Relaxed structures from a DFT study of one HCl molecule in amorphous SiO2 of ordinary density, built by bond switching

They can include metastable forms, forms that only their symmetry keeps from distorting, and reference structures, such as a clean host or a free molecule. Many lattices were held, and may come from another functional. Learned potentials proposed many of the starting structures, and made any amorphous part.

A cell of the film with one added HCl (1 Cl, 1 H, 72 O and 36 Si atoms), relaxed in r2SCAN+rVV10:
110
Lattice="11.4902 0.0023 0.0494 0.0017 11.7105 0.0344 0.0495 0.0341 11.5699" pbc="T T T"
O 2.519 5.816 0.219
Si 5.998 7.611 0.249
O 4.911 4.15 0.257
O 0.702 7.66 0.26
Si 1.198 2.055 0.367
Si 4.269 2.661 0.406
O 2.683 2.669 0.647
O 1.244 0.501 0.84
O 5.037 6.667 1.139
O 0.143 2.978 1.192
Si 8.082 4.188 1.168
Si 1.502 6.596 1.22
O 7.018 8.392 1.189
Si 6.745 1.505 1.479
Si 5.281 5.126 1.511
O 5.18 1.98 1.602
O 7.869 2.652 1.588
O 9.562 4.668 1.572
O 6.868 5.009 1.878
O 0.535 5.501 1.924
Si 11.032 4.229 2.098
O 9.212 9.258 2.086
O 2.353 7.442 2.331
Si 1.189 11.51 2.324
O 2.109 10.167 2.482
Si 7.762 8.707 2.56
O 11.136 11.055 2.618
O 7.092 0.515 2.677
O 4.296 4.671 2.681
O 0.128 8.47 2.817
Si 10.495 9.608 2.976
Si 1.703 8.707 3.112
O 1.667 0.95 3.31
O 7.835 7.404 3.513
O 7.003 9.803 3.461
O 10.825 3.794 3.652
Si 7.105 11.303 4.032
Si 4.136 4.185 4.2
O 3.35 2.78 4.254
O 10.054 9.604 4.52
Si 2.391 1.545 4.618
O 8.298 3.749 4.575
O 1.932 8.736 4.707
O 5.623 4.018 4.804
O 3.255 5.336 4.896
O 5.788 11.579 4.916
O 8.442 11.556 4.931
Si 9.872 3.598 4.954
O 9.778 6.867 5.105
Si 8.176 7.147 5.07
O 3.236 0.36 5.295
Si 7.058 4.309 5.473
Si 9.77 10.807 5.54
O 1.245 2.04 5.643
O 10.075 2.171 5.646
O 7.305 5.901 5.628
O 0.833 6.216 5.685
O 4.128 9.605 5.69
O 11.136 11.647 5.742
Si 4.492 11.189 5.783
O 7.792 8.393 6.028
O 10.31 4.6 6.149
Si 2.36 5.878 6.116
Si 2.768 8.809 6.095
Si 10.77 6.143 6.156
Si 11.354 1.435 6.281
O 3.028 7.284 6.6
O 7.071 3.568 6.914
O 9.527 10.142 6.984
O 2.356 4.707 7.225
Si 8.228 9.257 7.33
O 1.994 9.591 7.299
O 4.763 11.472 7.356
O 10.534 6.799 7.612
O 7.104 10.351 7.646
O 4.581 3.332 7.722
O 11.394 1.525 7.899
Si 6.126 3.365 8.206
Si 3.083 3.664 8.229
O 2.357 2.238 8.325
Si 5.668 10.537 8.314
O 5.075 9.035 8.495
O 8.544 8.299 8.576
Si 9.481 7.007 8.823
Si 1.122 1.381 8.922
Si 1.703 9.934 8.869
O 6.598 2.013 8.99
O 8.533 5.72 8.963
O 1.489 11.517 9.054
O 6.217 4.632 9.201
O 0.458 9.068 9.457
O 1.337 6.534 9.575
O 3.039 4.426 9.662
O 3.897 6.939 9.692
O 5.759 11.303 9.726
Si 4.233 8.521 9.776
O 2.927 9.461 9.829
Si 7.372 5.377 10.029
Si 5.996 1.099 10.19
Si 2.726 5.921 10.174
O 10.311 7.185 10.193
Si 0.356 7.654 10.258
O 0.808 2.03 10.376
O 4.608 1.818 10.64
Cl 9.669 11.128 10.566
O 6.832 6.731 10.731
H 8.659 0.042 11.04
O 7.977 4.375 11.138
O 5.118 8.747 11.103
O 6.946 0.953 11.519

A cell of the film with one added HCl (1 Cl, 1 H, 72 O and 36 Si atoms), relaxed in r2SCAN+rVV10:
110
Lattice="11.6134 0.1651 0.2211 0.1657 11.8812 -0.0289 0.2211 -0.0281 11.6669" pbc="T T T"
Si 5.791 10.814 0.451
O 10.536 6.158 0.681
Si 11.576 2.839 1.023
O 11.634 8.611 0.993
Si 1.093 9.646 0.953
Si 9.522 5.007 1.131
O 4.436 2.289 1.206
O 7.166 11.089 1.234
O 11.274 1.278 1.257
O 6.392 4.443 1.52
O 2.438 9.005 1.523
O 4.697 10.316 1.512
O 1.342 3.076 1.552
O 10.387 3.746 1.658
O 9.67 11.359 1.943
O 0.575 10.706 2.051
Si 10.913 0.153 2.347
O 8.585 5.639 2.3
Si 3.733 9.369 2.392
Si 8.15 11.667 2.352
O 7.802 1.395 2.534
O 4.365 7.905 2.684
Si 4.219 2.115 2.79
Si 7.174 5.026 2.823
O 3.374 0.755 3.025
Si 1.737 3.56 3.049
O 1.489 5.144 3.159
O 3.321 3.353 3.302
O 6.225 6.103 3.525
O 6.563 8.705 3.572
O 5.57 2.05 3.666
O 11.523 7.362 3.726
O 10.882 0.812 3.821
Si 7.175 2.21 3.792
O 7.519 3.785 3.795
Si 5.501 7.52 3.761
O 9.13 8.63 3.825
O 3.376 10.174 3.779
O 7.84 10.944 3.781
O 0.891 2.685 4.131
Si 1.051 6.269 4.215
Si 7.793 9.417 4.302
Si 3.205 11.713 4.286
Si 10.182 7.694 4.579
Si 0.329 1.252 4.666
O 2.263 7.202 4.729
O 1.542 0.183 4.835
O 7.843 1.566 5.101
O 9.554 6.255 5.08
O 4.848 7.526 5.234
O 4.065 0.243 5.494
O 0.394 5.488 5.487
Si 3.395 7.292 5.888
O 10.666 8.485 5.916
O 7.542 9.293 5.897
Si 10.468 5.515 6.229
O 11.155 1.621 6.28
O 10.081 4.006 6.516
O 3.387 5.841 6.622
Si 7.675 1.181 6.657
Si 4.842 0.37 6.9
O 6.091 1.427 6.948
O 3.135 8.529 6.921
O 8.144 11.516 7.005
O 5.624 10.777 7.133
Si 10.265 2.577 7.245
Si 7.157 10.235 7.159
Si 10.846 7.972 7.437
O 8.755 2.044 7.482
O 10.343 6.43 7.566
O 0.783 7.869 7.624
O 4.092 3.565 7.867
O 3.84 0.906 8.049
Si 3.85 5.156 8
Si 2.067 8.69 8.134
O 9.965 8.938 8.365
O 5.201 5.919 8.493
O 7.282 9.438 8.533
O 1.645 10.201 8.553
O 11.024 2.709 8.658
Si 3.573 2.325 8.787
O 1.993 2.537 8.938
O 2.722 5.41 9.154
Si 0.549 2.107 9.49
O 2.659 8.032 9.483
O 0.601 0.516 9.721
Si 0.882 10.817 9.863
Si 5.653 6.233 10.02
O 6.775 7.368 10.039
Si 7.249 8.9 10.042
Si 10.177 9.041 9.963
O 4.311 2.351 10.233
Si 2.807 6.614 10.247
O 10.998 10.389 10.254
Cl 8.894 0.6 10.439
O 11.067 7.746 10.367
O 6.329 4.911 10.608
H 7.993 1.495 10.715
O 8.737 9.018 10.679
O 0.283 2.889 10.881
O 4.307 6.587 10.883
O 6.213 9.686 10.973
O 1.648 10.391 11.226
O 6.742 2.526 11.345
O 1.602 6.452 11.305
O 5.38 0.244 11.373
Si 5.246 1.839 11.441
O 8.731 4.404 11.638
Si 7.14 4.075 11.692
Si 11.736 7.247 11.755

A cell of the film with one added HCl (1 Cl, 1 H, 72 O and 36 Si atoms), relaxed in r2SCAN+rVV10:
110
Lattice="11.6134 0.1651 0.2211 0.1657 11.8812 -0.0289 0.2211 -0.0281 11.6669" pbc="T T T"
Si 5.831 10.792 0.427
O 10.475 6.254 0.673
Si 11.54 2.883 1.037
Si 1.106 9.707 0.962
Si 9.487 5.073 1.113
O 11.64 8.666 1.081
O 7.262 11.087 1.109
O 4.496 2.242 1.179
O 11.16 1.334 1.26
O 6.405 4.355 1.49
O 2.494 9.101 1.469
O 1.315 3.056 1.576
O 4.815 10.303 1.568
O 10.387 3.842 1.654
O 0.635 10.803 2.045
O 9.701 11.32 2.002
O 8.52 5.679 2.272
Si 8.157 11.624 2.325
Si 10.915 0.193 2.369
Si 3.773 9.383 2.392
O 7.813 1.346 2.533
O 4.34 7.895 2.694
Si 4.254 2.105 2.76
Si 7.145 4.98 2.792
O 3.393 0.756 3.013
Si 1.765 3.554 3.054
O 3.356 3.354 3.245
O 1.52 5.139 3.169
O 6.116 5.996 3.48
O 6.601 8.56 3.556
O 5.591 2.047 3.66
O 7.58 3.746 3.74
O 11.543 7.359 3.717
O 7.751 10.878 3.714
O 10.909 0.855 3.84
Si 7.198 2.18 3.784
Si 5.47 7.443 3.756
O 9.159 8.645 3.837
O 3.405 10.176 3.781
O 0.955 2.688 4.171
Si 1.06 6.262 4.219
Si 7.774 9.364 4.279
Si 3.235 11.718 4.279
Si 10.204 7.69 4.576
Si 0.374 1.257 4.688
O 2.259 7.208 4.739
O 1.573 0.171 4.837
O 7.851 1.537 5.105
O 9.58 6.245 5.052
O 4.835 7.494 5.241
O 4.1 0.254 5.478
O 0.4 5.486 5.489
Si 3.378 7.306 5.905
O 10.692 8.463 5.923
O 7.502 9.289 5.872
Si 10.467 5.496 6.214
O 11.216 1.603 6.315
O 10.123 3.971 6.478
Cl 7.086 4.851 6.5
Si 7.688 1.163 6.666
O 3.344 5.873 6.674
Si 4.849 0.379 6.899
O 3.112 8.555 6.926
O 6.108 1.419 6.971
O 8.129 11.489 7.025
Si 7.129 10.212 7.148
O 5.604 10.776 7.149
Si 10.296 2.564 7.246
Si 10.849 7.941 7.443
O 8.805 1.983 7.492
H 6.419 5.416 7.459
O 10.33 6.403 7.559
O 0.784 7.817 7.652
O 4.071 3.596 7.897
O 3.823 0.927 8.021
Si 3.782 5.172 8.046
Si 2.042 8.69 8.147
O 9.969 8.924 8.356
O 7.246 9.371 8.503
O 1.557 10.188 8.548
O 5.142 5.945 8.553
O 11.028 2.741 8.671
Si 3.583 2.329 8.798
O 2.008 2.559 8.975
O 2.68 5.429 9.216
Si 0.555 2.144 9.504
O 2.674 8.054 9.492
O 0.585 0.552 9.717
Si 0.805 10.85 9.843
Si 10.152 9.103 9.949
Si 7.223 8.862 10.024
Si 5.624 6.214 10.093
O 6.775 7.321 10.069
O 4.353 2.324 10.222
O 10.88 10.513 10.216
Si 2.783 6.65 10.292
O 11.107 7.879 10.409
O 6.288 4.865 10.618
O 8.707 9.032 10.652
O 0.274 2.92 10.894
O 4.282 6.596 10.941
O 6.181 9.644 10.953
O 1.571 10.399 11.195
O 5.388 0.201 11.341
O 6.807 2.466 11.294
Si 5.316 1.803 11.409
O 1.579 6.519 11.353
O 8.731 4.437 11.606
Si 7.159 4.01 11.657
Si 11.719 7.332 11.803

A cell of the film with one added HCl (1 Cl, 1 H, 72 O and 36 Si atoms), relaxed in r2SCAN+rVV10:
110
Lattice="11.6134 0.1651 0.2211 0.1657 11.8812 -0.0289 0.2211 -0.0281 11.6669" pbc="T T T"
Si 5.828 10.83 0.391
O 10.408 6.314 0.742
Si 1.119 9.723 0.934
Si 11.563 2.911 1.016
O 11.641 8.693 1.054
O 7.266 11.148 1.054
O 4.469 2.314 1.171
Si 9.463 5.093 1.171
O 11.194 1.363 1.258
O 2.506 9.11 1.438
O 1.342 3.094 1.547
O 4.859 10.256 1.535
O 10.405 3.863 1.634
O 6.471 4.211 1.67
O 0.65 10.815 2.022
O 9.715 11.351 1.958
Si 10.933 0.208 2.349
Si 8.169 11.651 2.282
O 8.537 5.631 2.397
Si 3.796 9.362 2.36
O 7.84 1.372 2.537
O 4.341 7.865 2.679
Si 4.274 2.119 2.752
Si 7.174 4.927 2.939
O 3.441 0.747 2.98
Si 1.784 3.566 3.036
O 1.554 5.154 3.155
O 3.365 3.346 3.274
O 6.62 8.528 3.488
O 6.125 5.967 3.573
O 7.757 10.858 3.643
O 5.609 2.04 3.654
O 11.56 7.355 3.716
O 3.441 10.169 3.746
O 10.924 0.844 3.833
Si 7.214 2.15 3.824
Si 5.477 7.435 3.75
O 9.167 8.628 3.809
O 7.587 3.722 3.944
O 0.953 2.693 4.131
Si 1.094 6.271 4.209
Si 7.773 9.352 4.221
Si 3.278 11.711 4.246
Si 10.207 7.678 4.556
Si 0.408 1.253 4.661
O 1.614 0.176 4.793
O 2.281 7.213 4.754
O 9.587 6.23 5.046
O 7.852 1.4 5.096
O 4.85 7.557 5.235
O 4.138 0.24 5.457
O 0.432 5.475 5.468
O 7.472 9.282 5.809
Si 3.406 7.333 5.918
O 10.674 8.45 5.908
Si 10.504 5.465 6.17
O 11.284 1.596 6.305
O 10.14 3.942 6.419
Si 7.72 1.07 6.669
O 3.412 5.91 6.696
Si 4.867 0.365 6.892
O 3.114 8.58 6.934
O 6.149 1.383 6.981
Si 7.104 10.143 7.131
O 8.131 11.405 7.074
Si 10.327 2.542 7.212
O 5.596 10.753 7.155
O 8.864 1.897 7.441
Si 10.847 7.936 7.425
O 10.367 6.37 7.535
O 0.775 7.835 7.626
O 4.079 3.618 7.883
O 3.84 0.945 7.995
Si 3.822 5.2 8.08
Si 2.027 8.712 8.136
O 9.938 8.887 8.338
Cl 7.933 4.737 8.449
O 7.197 9.221 8.438
H 8.973 5.504 8.488
O 1.545 10.216 8.518
O 11.035 2.772 8.642
O 5.144 5.938 8.663
Si 3.588 2.346 8.772
O 2.008 2.549 8.942
O 2.659 5.442 9.205
Si 0.554 2.158 9.48
O 2.595 8.071 9.501
O 0.544 0.565 9.695
Si 0.791 10.864 9.818
Si 10.119 9.102 9.929
Si 7.182 8.855 10.005
O 4.342 2.354 10.202
Si 5.559 6.24 10.203
O 6.727 7.335 10.22
O 10.875 10.499 10.181
Si 2.721 6.66 10.288
O 11.037 7.858 10.41
O 8.669 9.073 10.614
O 0.284 2.938 10.87
O 6.109 4.938 10.935
O 6.168 9.755 10.851
O 4.188 6.675 10.985
O 1.565 10.425 11.169
O 6.788 2.506 11.3
O 1.501 6.49 11.33
O 5.331 0.251 11.373
Si 5.29 1.853 11.408
O 8.673 4.505 11.675
Si 7.116 4.027 11.775
Si 11.669 7.343 11.809

A cell of the film with one added HCl (1 Cl, 1 H, 72 O and 36 Si atoms), relaxed in r2SCAN+rVV10:
110
Lattice="11.6134 0.1651 0.2211 0.1657 11.8812 -0.0289 0.2211 -0.0281 11.6669" pbc="T T T"
Si 5.735 10.81 0.447
O 10.463 6.24 0.604
Si 11.559 2.92 0.961
Si 1.054 9.679 0.959
Si 9.489 5.07 1.101
O 11.573 8.658 1.055
O 7.114 11.135 1.203
O 11.261 1.373 1.28
O 4.586 2.188 1.331
O 1.378 3.216 1.343
O 4.665 10.315 1.534
O 10.397 3.838 1.619
O 6.44 4.329 1.593
O 2.391 9.045 1.556
O 9.589 11.456 1.825
O 0.519 10.777 2
Si 10.837 0.2 2.3
O 8.571 5.664 2.306
Si 8.085 11.707 2.336
Si 3.695 9.38 2.423
O 7.692 1.42 2.588
O 4.33 7.913 2.7
Si 4.244 2.116 2.889
Si 1.689 3.562 2.899
Si 7.19 5.008 2.862
O 3.433 0.747 3.145
O 3.256 3.346 3.227
O 1.417 5.122 3.162
O 6.192 6.082 3.509
O 6.566 8.675 3.551
O 7.811 10.945 3.749
O 10.734 0.723 3.819
O 0.719 2.581 3.757
O 11.512 7.359 3.775
Si 5.483 7.508 3.755
O 3.338 10.168 3.819
O 5.536 2.159 3.858
Si 7.157 2.241 3.887
O 7.567 3.807 3.881
O 9.133 8.676 3.857
Si 1.011 6.219 4.257
Si 7.763 9.428 4.297
Si 3.154 11.699 4.361
Si 0.241 1.245 4.548
Si 10.172 7.728 4.613
O 1.454 0.184 4.776
O 2.26 7.085 4.799
O 9.491 6.315 5.123
O 7.858 1.548 5.159
O 4.84 7.528 5.233
O 0.304 5.456 5.513
O 3.943 0.167 5.647
Si 3.409 7.273 5.929
O 10.675 8.519 5.942
O 7.461 9.33 5.885
Cl 2.435 3.088 5.981
O 11.096 1.73 6.155
Si 10.381 5.554 6.275
O 9.942 4.062 6.595
Si 7.662 1.142 6.709
O 3.497 5.878 6.752
O 3.109 8.548 6.906
Si 4.801 0.373 6.998
O 6.073 1.405 6.958
O 8.101 11.479 7.101
Si 10.233 2.597 7.21
H 1.903 3.084 7.16
Si 7.099 10.199 7.205
O 5.581 10.781 7.26
O 8.772 1.977 7.541
Si 10.838 8.017 7.467
O 10.294 6.488 7.605
O 0.777 7.858 7.66
O 4.301 3.659 8.141
Si 3.969 5.241 8.148
Si 2.059 8.707 8.135
O 3.884 0.983 8.186
O 9.979 9.037 8.361
O 7.227 9.301 8.527
O 1.606 10.217 8.532
O 11.107 2.683 8.562
O 5.275 6.078 8.633
Si 3.649 2.402 8.938
O 2.044 2.671 8.963
O 2.797 5.472 9.263
Si 0.593 2.153 9.459
O 2.691 8.093 9.486
O 0.739 0.576 9.722
Si 0.887 10.869 9.847
Si 10.17 9.199 9.956
Si 7.248 8.898 10.085
Si 5.678 6.295 10.191
O 10.945 10.585 10.222
Si 2.829 6.712 10.316
O 6.89 7.341 10.268
O 4.237 2.376 10.434
O 11.08 7.924 10.379
O 8.731 9.188 10.672
O 6.219 4.904 10.756
O 11.795 3.089 11.03
O 4.314 6.726 10.998
O 6.169 9.682 10.968
O 1.617 10.363 11.201
O 5.325 0.218 11.339
O 6.772 2.484 11.333
O 1.575 6.563 11.322
Si 5.294 1.811 11.515
O 8.698 4.444 11.624
Si 7.129 4.021 11.73
Si 11.697 7.338 11.756

A cell of the film with one added HCl (1 Cl, 1 H, 72 O and 36 Si atoms), relaxed in r2SCAN+rVV10:
110
Lattice="11.6134 0.1651 0.2211 0.1657 11.8812 -0.0289 0.2211 -0.0281 11.6669" pbc="T T T"
Si 5.8 10.795 0.402
O 10.45 6.295 0.523
Si 11.631 2.85 0.971
Si 9.528 5.073 1.003
Si 1.106 9.635 0.955
O 11.607 8.627 1.123
O 7.212 11.098 1.12
O 11.16 1.332 1.197
O 4.473 2.28 1.196
O 10.493 3.873 1.489
O 6.456 4.333 1.523
O 2.461 9.018 1.517
O 4.776 10.234 1.502
O 1.376 2.993 1.57
O 9.697 11.317 1.897
O 0.647 10.806 1.959
O 8.618 5.621 2.236
Si 10.912 0.177 2.288
Si 8.169 11.63 2.287
Si 3.771 9.325 2.38
O 7.84 1.356 2.504
O 4.336 7.832 2.676
Si 4.261 2.096 2.776
Si 7.234 4.975 2.793
O 3.41 0.735 3.007
Si 1.768 3.507 3.058
O 1.46 5.077 3.175
O 3.356 3.329 3.301
O 6.265 6.052 3.477
O 6.501 8.668 3.548
O 5.616 2.033 3.651
O 11.514 7.3 3.714
Si 5.489 7.438 3.736
O 9.066 8.519 3.718
O 7.834 10.877 3.691
O 10.891 0.817 3.769
Si 7.226 2.176 3.767
O 7.601 3.748 3.784
O 3.42 10.145 3.759
O 0.934 2.642 4.149
Si 1.024 6.205 4.228
Si 7.77 9.356 4.228
Si 3.218 11.684 4.257
Si 10.136 7.628 4.508
Si 0.339 1.212 4.638
O 2.27 7.096 4.724
O 1.539 0.125 4.79
O 9.534 6.177 5.022
O 7.894 1.507 5.068
O 4.851 7.398 5.216
O 4.052 0.231 5.478
O 0.349 5.476 5.522
O 10.566 8.52 5.804
O 7.547 9.266 5.828
Si 3.393 7.236 5.884
O 11.138 1.6 6.231
Si 10.416 5.51 6.244
Si 7.698 1.129 6.623
O 10.114 4.008 6.679
O 3.369 5.861 6.75
O 3.106 8.543 6.817
Si 4.857 0.351 6.866
O 6.115 1.394 6.886
O 8.146 11.464 6.997
Si 7.151 10.182 7.102
O 5.626 10.749 7.089
Si 10.282 2.507 7.269
Si 10.775 8.058 7.335
O 8.762 1.984 7.475
O 10.161 6.557 7.469
O 0.729 7.861 7.47
O 4.234 3.596 7.904
O 3.889 0.917 8.026
Si 2.02 8.65 8.021
Si 3.947 5.177 8.088
O 10.007 9.088 8.295
O 7.255 9.329 8.45
O 5.278 6.005 8.537
O 1.591 10.146 8.475
O 11.032 2.395 8.693
Si 3.629 2.344 8.753
O 2.035 2.6 8.763
O 2.905 5.341 9.34
Cl 11.556 5.315 9.31
O 2.65 7.963 9.33
Si 0.691 2.029 9.436
O 0.97 0.493 9.78
Si 0.932 10.8 9.814
H 0.768 4.578 9.886
Si 10.201 9.27 9.89
Si 7.278 8.908 9.997
Si 5.699 6.298 10.083
O 6.908 7.35 10.13
O 10.945 10.68 10.144
O 4.265 2.324 10.244
Si 2.861 6.679 10.275
O 11.179 8.078 10.374
O 8.759 9.192 10.594
O 6.243 4.925 10.69
O 0.485 2.827 10.835
O 4.364 6.79 10.907
O 6.208 9.703 10.883
O 1.627 10.201 11.142
O 6.747 2.492 11.27
O 1.618 6.592 11.31
O 5.333 0.222 11.367
Si 5.26 1.825 11.417
O 8.718 4.421 11.556
Si 7.139 4.022 11.658
Si 11.729 7.378 11.728

A cell of the film with one added HCl (1 Cl, 1 H, 72 O and 36 Si atoms), relaxed in r2SCAN+rVV10:
110
Lattice="12.2998 -0.1893 0.2126 -0.1886 11.4573 0.0332 0.2144 0.0324 11.7593" pbc="T T T"
Si 1.766 5.15 0.382
O 5.423 11.351 0.36
O 2.455 6.601 0.57
O 6.734 9.039 0.633
O 8.185 -0.07 0.703
Si 9.799 -0.089 0.707
O 10.059 9.855 1
O 0.314 5.055 1.132
Si 6.125 7.589 1.067
Si 6.631 10.6 1.1
O 2.774 4.097 1.156
Si 10.557 8.339 1.163
O 4.618 7.794 1.605
Si 1.156 9.276 1.59
O 10.408 0.827 1.855
Si 3.171 7.172 1.916
O 12.004 8.38 1.887
O 9.563 7.538 2.139
O 1.213 10.797 2.165
O 7.016 6.991 2.276
O 2.223 8.381 2.423
O 6.275 10.658 2.673
O 11.3 3.035 2.822
Si 2.878 4.348 2.776
Si 12.253 4.32 2.838
O 3.301 5.92 2.964
Si 8.291 7.517 3.129
Si 10.941 1.508 3.192
O 1.365 4.105 3.321
Si 1.259 0.039 3.596
O 3.785 3.316 3.619
O 8.002 9.004 3.727
O 12.208 0.73 3.815
O 11.588 5.471 3.754
O 2.485 1.027 3.979
Si 6.844 10.085 4.071
O 9.743 1.454 4.246
O 8.558 6.535 4.369
Si 3.227 2.258 4.738
O 0.61 7.614 4.679
O 0.995 10.261 4.663
O 5.633 9.357 4.878
O 7.495 11.33 4.863
Si 8.521 1.19 5.23
Si 12.031 6.111 5.179
O 3.007 8.518 5.152
O 7.607 2.543 5.264
Si 1.412 8.853 5.325
O 4.495 1.696 5.593
O 2.215 3.036 5.741
O 0.601 5.227 5.815
Si 4.314 9.216 5.809
Si 9.094 6.299 5.872
O 10.69 6.542 5.976
O 8.834 4.738 6.215
O 3.777 10.685 6.189
Si 7.618 3.695 6.408
O 6.256 4.534 6.529
Si 1.137 3.908 6.564
Si 4.624 0.56 6.749
O 9.151 0.999 6.719
O 8.318 7.305 6.883
O 0.954 8.982 6.869
O 6.16 0.224 7.211
O 12.161 2.758 7.15
O 4.693 8.427 7.174
O 4.311 5.852 7.463
O 7.757 2.936 7.841
Si 5.384 4.733 7.878
O 7.673 9.666 7.917
O 3.737 0.976 8.036
O 1.81 4.355 7.975
Si 8.758 1.704 8.128
Si 4.025 7.29 8.127
O 4.683 3.352 8.245
Si 8.272 8.181 8.246
O 2.44 7.374 8.264
Si 1.272 8.465 8.357
Si 6.815 10.936 8.444
Si 11.648 2.213 8.585
O 11.959 0.64 8.765
O 10.055 2.395 8.8
O 9.736 8.129 8.907
O 8.051 0.572 9.032
Si 4.053 2.163 9.098
O 6.187 5.234 9.207
O 12.292 7.55 9.245
O 1.826 9.725 9.197
O 7.311 7.576 9.366
Si 1.605 3.797 9.479
O 4.716 7.362 9.594
O 5.766 10.564 9.622
O 2.679 2.625 9.794
O 12.395 3.021 9.778
H 9.584 3.944 9.887
Si 10.986 8.247 9.902
O 11.31 9.813 9.94
Si 6.145 6.671 9.966
Si 11.859 -0.125 10.188
O 5.13 1.599 10.166
Si 5.143 0.047 10.648
O 1.819 4.946 10.572
Cl 9.503 5.032 10.576
Si 1.965 10.444 10.628
O 0.997 0.126 10.728
O 3.423 11.063 10.784
O 10.653 0.491 11.079
O 10.776 7.721 11.427
O 6.32 6.603 11.567
O 1.762 9.348 11.788

A cell of the film with one added HCl (1 Cl, 1 H, 72 O and 36 Si atoms), relaxed in r2SCAN+rVV10:
110
Lattice="12.2998 -0.1893 0.2126 -0.1886 11.4573 0.0332 0.2144 0.0324 11.7593" pbc="T T T"
Si 1.795 5.141 0.371
O 5.393 11.335 0.366
O 2.482 6.591 0.563
O 6.724 9.043 0.64
O 8.161 -0.069 0.673
Si 9.772 -0.091 0.718
Cl 6.395 3.26 0.971
O 10.026 9.842 0.974
O 2.796 4.083 1.146
O 0.337 5.046 1.113
Si 6.124 7.59 1.071
Si 10.55 8.337 1.148
Si 6.618 10.604 1.102
O 4.622 7.792 1.623
Si 1.164 9.27 1.571
O 10.335 0.782 1.92
Si 3.176 7.161 1.92
O 12 8.398 1.865
O 9.572 7.532 2.135
O 1.236 10.793 2.138
O 7.024 6.987 2.269
O 2.215 8.365 2.413
O 6.278 10.671 2.676
O 11.315 3.013 2.771
Si 2.894 4.33 2.768
Si 12.269 4.299 2.814
O 3.299 5.906 2.965
Si 8.296 7.517 3.122
Si 10.941 1.505 3.203
O 1.376 4.077 3.301
Si 1.272 0.028 3.572
O 3.792 3.305 3.629
O 11.603 5.445 3.736
O 8.007 9.006 3.717
O 12.224 0.723 3.791
O 2.5 1.008 3.97
Si 6.863 10.1 4.068
O 9.793 1.51 4.313
O 8.561 6.534 4.359
O 0.995 10.242 4.628
Si 3.227 2.243 4.737
O 0.628 7.592 4.665
O 7.538 11.343 4.843
O 5.652 9.383 4.887
O 3.023 8.522 5.13
Si 8.539 1.209 5.249
Si 12.043 6.091 5.161
O 7.607 2.552 5.269
Si 1.423 8.841 5.298
O 4.492 1.688 5.605
O 2.202 3.006 5.738
O 0.609 5.209 5.802
Si 4.324 9.217 5.801
Si 9.101 6.303 5.861
O 10.7 6.528 5.954
O 8.821 4.751 6.224
O 3.776 10.676 6.205
Si 7.608 3.703 6.414
O 6.243 4.542 6.535
Si 1.134 3.891 6.562
Si 4.635 0.551 6.754
O 9.127 1.006 6.75
O 0.963 8.983 6.842
O 8.338 7.331 6.863
O 6.174 0.218 7.201
O 12.153 2.761 7.168
O 4.701 8.411 7.157
O 4.294 5.843 7.48
O 7.734 2.949 7.849
Si 5.377 4.732 7.887
O 7.69 9.679 7.936
O 1.824 4.344 7.965
O 3.768 0.959 8.059
Si 4.02 7.293 8.122
Si 8.752 1.735 8.157
Si 8.277 8.185 8.237
O 4.687 3.346 8.262
O 2.438 7.394 8.263
Si 1.269 8.485 8.337
Si 6.826 10.952 8.448
Si 11.628 2.241 8.61
O 11.965 0.671 8.804
O 10.046 2.415 8.813
O 9.734 8.104 8.913
O 8.035 0.597 9.056
Si 4.049 2.159 9.108
O 6.173 5.233 9.223
O 12.288 7.581 9.233
O 1.802 9.754 9.176
O 7.311 7.555 9.338
Si 1.61 3.8 9.472
O 4.712 7.38 9.588
O 5.76 10.576 9.613
O 2.667 2.61 9.79
O 12.392 3.061 9.789
Si 10.983 8.266 9.902
O 11.268 9.837 9.948
Si 6.133 6.682 9.962
Si 11.847 -0.106 10.214
O 5.123 1.612 10.205
Si 5.131 0.037 10.648
O 1.861 4.949 10.558
Si 1.954 10.442 10.621
O 0.983 0.112 10.76
O 3.408 11.072 10.761
O 10.662 0.521 11.122
O 10.779 7.704 11.416
O 6.32 6.623 11.559
H 6.048 2.746 11.707
O 1.78 9.328 11.769
